{"formula": "calcium magnesium phosphide CaMg2P2", "sg": "P-3m1, trigonal", "xc": "r²SCAN+rVV10", "hole mass in the heaviest direction [mₑ]": 1.16, "holes' distance to the next band at their edge [eV]": 0.15, "holes' least distance to the next band, among the states near their edge [eV]": 0.08, "distance from the holes' edge to the other spin's [eV]": 0.00}